Simulation summary

* Nb2V2C3 in R3m, N incorporated on the C sublattice (site 1 of 3), 1/12 substitution: r²SCAN-L mean density of states in a window of roughly ±0.4 eV centred on E_F 0.569 states/eV per atom
* ordered Mg0.125Cd0.125Zn0.75S in P-42m, neutral S monovacancy (next to 1 Mg and 3 Zn), pure-element reservoirs, 32-atom supercell: LDA (remark: doubtful: it includes the strain energy of another functional's geometry) formation energy E_f 4.34 eV
* MgZn4Se5 in I-4: HSE06 lattice parameter a 9.092 Å, cell length c 5.755 Å
* B3N2P in I-4m2, (100) facet, 8.3-Å-thick slab: rev-vdW-DF2 (remark: doubtful: it includes the strain energy of another functional's geometry) surface energy σ 1.46 J/m²
* La2PdIn2 in C2/m, (110) facet, 11.2-Å-thick slab: PBEsol mean density of states in a window of roughly ±0.2 eV centred on E_F 0.870 states/eV per atom
* PdBiSe in P3m1, neutral Se-on-Pd antisite, 27-atom cell: rev-vdW-DF2 mean density of states in a window of roughly ±0.4 eV centred on E_F 0.474 states/eV per atom
* CsAlSe2 in C2/c, (100) facet, 10.6-Å-thick slab: HSE06 surface energy σ 0.18 J/m²
* ordered CdAl0.25Ga0.75AsS in R3m: HSE06 E_mix (ref. CdGaAsS and CdAlAsS, both R3m) 0.521 meV atom⁻¹
* TaH2 in Fm-3m, (111) surface, 20.8 Å film: PBEsol surface energy σ 1.25 J/m²
* Hf3NbAl8 in Cm, Si substituting for Al (site 2 of 4), 1 in 24: PBEsol ΔE_sub 0.22 eV
* ScFeCo2Sb2 in Pmn2_1, (010) facet, 8.2-Å-thick slab: PBEsol surface energy σ 1.56 J/m²
* UPt in Cmcm: HSE06 mean density of states in a window of roughly ±0.2 eV centred on E_F 0.737 states/eV per atom, degree of spin polarisation around E_F 15.53 %
* Hf2Rh in Fd-3m, Ti substituting for Hf (6-fold site), 1 in 16: r2SCAN lattice parameter a 12.25 Å, average of the 6 shortest interatomic distances from the doping site 2.689 Å, volume change per atom -1.434 %
* Ti6PdSb in Pm-3: LAK mean density of states in a window of roughly ±0.4 eV centred on E_F 1.014 states/eV per atom
* ordered Sr0.5Ca0.5S0.5Se0.5 in R3m, neutral S monovacancy, pure-element reservoirs, 28-atom supercell: MACE-MPA-0 (machine-learned potential) formation energy E_f 4.77 eV
* MgCu2SiS2TeSe in Cm: HSE06 G_Hill 26.25 GPa, E_VRH 68.16 GPa, E_mix (ref. MgCu2SiS2Se2 and MgCu2SiS2Te2, both Fmm2) 3.053 meV atom⁻¹, VRH Poisson's ratio 0.298, polycrystalline longitudinal sound velocity 4.605 km/s, shear sound speed (polycrystalline) 2.470 km/s
* PbCdOCl2 in P2_1/c: HSEsol calculated band-gap energy 4.35 eV
* Sb2S2Te in R3m, Ge incorporated on the Sb sublattice (next to 3 S and 3 Te), 1/14 substitution: HSE06+D3(BJ) (remark: doubtful: the cells may differ in a second way, such as a distortion that only some of them made, so their differences needn't come from the stated change) calculated maximum gap around the Fermi energy 1.017 eV, calculated E_gap (HOMO-LUMO) 0.000 eV
* InGa3ScAlN6 in R3, neutral N vacancy (next to 3 Ga and 1 Sc), 24-atom cell: PBEsol calculated maximum gap around the Fermi energy 1.517 eV, calculated E_gap (HOMO-LUMO) 0.000 eV
* chalcopyrite ZnSiAs2 in I-42d, Fe incorporated on the Si sublattice, 1/8 substitution: HSE06 (remark: doubtful) calculated maximum gap around the Fermi energy 0.552 eV [measured: undoped ZnSiAs2 (chalcopyrite, I-42d): band gap 1.74 eV (298 K, pseudodirect)]
* Ta2NbCo9 in R-3m, (0001) surface, 6.2 Å film: PBEsol total magnetic moment per atom 0.57 Bohr magnetons per atom
* MgTe in R-3m, nanosheet, 1L nanosheet: rVV10 electron affinity (EA) 3.28 eV
* CaZnHf2N4 in Cmcm, Li incorporated on the Zn sublattice, 1/4 substitution: r2SCAN ΔE_sub -0.18 eV
* Rh4Ni in I4/m, (101) facet, 9.4-Å-thick slab: PBEsol surface energy σ 2.94 J/m²